DFT results

MACE-MPA-0 (machine-learned potential) run on Ca2FeCo3Si2P2 (C2) finished: shear modulus (Hill average) = 70.99 GPa, Young's modulus (Hill average) = 170.6 GPa, highest zone-centre vibration of the computed cell = 360.0 cm⁻¹, energy of mixing from CaCo2SiP and CaFe2SiP in the I4mm structure = -9.785 meV/atom, Poisson's ratio (Hill average) = 0.202, longitudinal speed of sound in a polycrystal = 6.254 km/s
PET-OMAD-S (machine-learned potential) run on Sr3SSe2 (Immm) finished: shear modulus (Hill average) = 29.00 GPa, Young's modulus (Hill average) = 72.70 GPa, Poisson's ratio (Hill average) = 0.253, longitudinal speed of sound in a polycrystal = 4.482 km/s, transverse speed of sound in a polycrystal = 2.576 km/s, elastic Debye temperature = 278.3 K
MACE-MPA-0 (machine-learned potential) run on Nb3Mn2Fe (P4/mmm) finished: shear modulus (Hill average) = 74.21 GPa, Young's modulus (Hill average) = 199.2 GPa, elastic constant C11 = 339.2 GPa, elastic constant C12 = 156.2 GPa, elastic constant C13 = 147.5 GPa, elastic constant C33 = 311.4 GPa
PBEsol run on SrPdF6 (R-3) finished: shear modulus (Hill average) = 9.79 GPa, Young's modulus (Hill average) = 22.75 GPa, elastic constant C11 = 20.85 GPa, elastic constant C12 = -1.55 GPa, elastic constant C13 = 10.37 GPa
SevenNet-l3i5 (machine-learned potential) run on Cu2ZnGeTeSe3 (P1) finished: shear modulus (Hill average) = 19.84 GPa, Young's modulus (Hill average) = 53.35 GPa, highest zone-centre vibration of the computed cell = 231.0 cm⁻¹, energy of mixing from Cu2ZnGeTe4 and Cu2ZnGeSe4 in the I-4 structure = 7.175 meV/atom, Poisson's ratio (Hill average) = 0.344, longitudinal speed of sound in a polycrystal = 3.902 km/s
SevenNet-l3i5 (machine-learned potential) run on Cs3TeO3F3 (R3) finished: shear modulus (Hill average) = 9.86 GPa, Young's modulus (Hill average) = 26.47 GPa, elastic constant C11 = 40.38 GPa, elastic constant C12 = 20.95 GPa, elastic constant C13 = 23.89 GPa, elastic constant C33 = 33.91 GPa
PBEsol run on BaSr2NiSi2O8 (P-3m1) finished: shear modulus (Hill average) = 62.24 GPa, Young's modulus (Hill average) = 157.9 GPa, elastic constant C11 = 190.6 GPa, elastic constant C12 = 74.17 GPa, elastic constant C13 = 58.51 GPa, elastic constant C33 = 266.2 GPa
PET-MAD-S 1.6+D3(BJ) (machine-learned potential) run on MgCd4Hg3S8 (P3m1) finished: shear modulus (Hill average) = 13.72 GPa, Young's modulus (Hill average) = 38.25 GPa, elastic constant C11 = 79.86 GPa, elastic constant C12 = 54.34 GPa, elastic constant C13 = 45.35 GPa, elastic constant C33 = 91.54 GPa
PET-OMAD-S (machine-learned potential) run on Ca2PCl (R-3m) finished: shear modulus (Hill average) = 22.65 GPa, Young's modulus (Hill average) = 56.45 GPa, elastic constant C11 = 77.77 GPa, elastic constant C12 = 24.74 GPa, elastic constant C13 = 19.13 GPa, elastic constant C33 = 57.04 GPa
MACE-MPA-0 (machine-learned potential) run on CaSc2TiO6 (R3) finished: shear modulus (Hill average) = 68.35 GPa, Young's modulus (Hill average) = 177.5 GPa, elastic constant C11 = 261.1 GPa, elastic constant C12 = 123.1 GPa, elastic constant C13 = 83.55 GPa, elastic constant C33 = 228.5 GPa
PET-MAD-S 1.6+D3(BJ) (machine-learned potential) run on Al4SeS5 (Cm) finished: shear modulus (Hill average) = 26.10 GPa, Young's modulus (Hill average) = 66.07 GPa, highest zone-centre vibration of the computed cell = 528.3 cm⁻¹, energy of mixing from Al2Se3 and Al2S3 in the P3m1 structure = 3.627 meV/atom, Poisson's ratio (Hill average) = 0.266
PET-OMAD-S (machine-learned potential) run on CaIrGaZn (R3m) finished: shear modulus (Hill average) = 22.17 GPa, Young's modulus (Hill average) = 59.62 GPa, elastic constant C11 = 135.2 GPa, elastic constant C12 = 92.67 GPa, elastic constant C13 = 24.49 GPa, elastic constant C33 = 77.16 GPa
SevenNet-l3i5+D3(BJ) (machine-learned potential) run on InSiS3 (P-31m) finished: shear modulus (Hill average) = 18.31 GPa, Young's modulus (Hill average) = 46.70 GPa, elastic constant C11 = 97.41 GPa, elastic constant C12 = 34.39 GPa, elastic constant C13 = 9.86 GPa, elastic constant C33 = 43.36 GPa
PET-OMat-S (machine-learned potential) run on BaAuSi (P63/mmc) finished: shear modulus (Hill average) = 19.89 GPa, Young's modulus (Hill average) = 53.02 GPa, elastic constant C11 = 91.90 GPa, elastic constant C12 = 60.25 GPa, elastic constant C13 = 27.45 GPa, elastic constant C33 = 74.60 GPa
SevenNet-0 (machine-learned potential) run on SnPbGe3Si3 (Pm) finished: shear modulus (Hill average) = 14.56 GPa, Young's modulus (Hill average) = 40.12 GPa, highest zone-centre vibration of the computed cell = 338.5 cm⁻¹, energy of mixing from Sn2Ge3Si3 and Pb2Ge3Si3 in the Amm2 structure = 4.984 meV/atom, Poisson's ratio (Hill average) = 0.378, longitudinal speed of sound in a polycrystal = 3.847 km/s
SevenNet-0 (machine-learned potential) run on La3ScS4 (Pm-3m) finished: shear modulus (Hill average) = 30.13 GPa, Young's modulus (Hill average) = 80.72 GPa, highest zone-centre vibration of the computed cell = 253.4 cm⁻¹, energy of mixing from ScS and LaS in the Fm-3m structure = 75.59 meV/atom, Poisson's ratio (Hill average) = 0.340, longitudinal speed of sound in a polycrystal = 4.905 km/s
revPBE0 run on Cd3SeSTe (C2221) finished: shear modulus (Hill average) = 16.29 GPa, Young's modulus (Hill average) = 43.72 GPa, highest zone-centre vibration of the computed cell = 257.2 cm⁻¹, energy of mixing from Cd3Se2Te and Cd3S2Te in the I-4m2 structure = 0.769 meV/atom, Poisson's ratio (Hill average) = 0.342, longitudinal speed of sound in a polycrystal = 3.592 km/s
PET-OMAD-S (machine-learned potential) run on RuAl2 (I4/mmm) finished: shear modulus (Hill average) = 108.9 GPa, Young's modulus (Hill average) = 268.0 GPa, elastic constant C11 = 281.1 GPa, elastic constant C12 = 114.9 GPa, elastic constant C13 = 112.4 GPa, elastic constant C33 = 254.8 GPa
PET-OMat-S+D3(BJ) (machine-learned potential) run on Sr6ZrO8 (Fm-3m) finished: shear modulus (Hill average) = 55.79 GPa, Young's modulus (Hill average) = 137.9 GPa, elastic constant C11 = 167.9 GPa, elastic constant C12 = 46.80 GPa, elastic constant C44 = 52.82 GPa, Poisson's ratio (Hill average) = 0.236
PBEsol run on strontium nitride bromide (R-3m) finished: shear modulus (Hill average) = 30.10 GPa, Young's modulus (Hill average) = 75.31 GPa, elastic constant C11 = 95.75 GPa, elastic constant C12 = 30.55 GPa, elastic constant C13 = 27.77 GPa, elastic constant C33 = 90.66 GPa
SevenNet-l3i5 (machine-learned potential) run on PbMg5Se6 (C2/m) finished: shear modulus (Hill average) = 30.96 GPa, Young's modulus (Hill average) = 78.75 GPa, Poisson's ratio (Hill average) = 0.272, longitudinal speed of sound in a polycrystal = 4.473 km/s, transverse speed of sound in a polycrystal = 2.504 km/s, elastic Debye temperature = 294.0 K
PET-OMat-S (machine-learned potential) run on BaSrAuAg (F-43m) finished: shear modulus (Hill average) = 10.92 GPa, Young's modulus (Hill average) = 29.04 GPa, elastic constant C11 = 44.36 GPa, elastic constant C12 = 20.42 GPa, elastic constant C44 = 10.27 GPa, Poisson's ratio (Hill average) = 0.330
SevenNet-l3i5 (machine-learned potential) run on Cs3RbNa2P2 (P3m1) finished: shear modulus (Hill average) = 8.13 GPa, Young's modulus (Hill average) = 20.70 GPa, highest zone-centre vibration of the computed cell = 176.6 cm⁻¹, energy of mixing from Rb2NaP and Cs2NaP in the P63/mmc structure = 2.659 meV/atom, Poisson's ratio (Hill average) = 0.273, longitudinal speed of sound in a polycrystal = 2.827 km/s
PET-MAD-S 1.6 (machine-learned potential) run on Hf3Rh2Pt (P4/mmm) finished: shear modulus (Hill average) = 14.08 GPa, Young's modulus (Hill average) = 41.04 GPa, elastic constant C11 = 160.2 GPa, elastic constant C12 = 157.7 GPa, elastic constant C13 = 153.9 GPa, elastic constant C33 = 181.2 GPa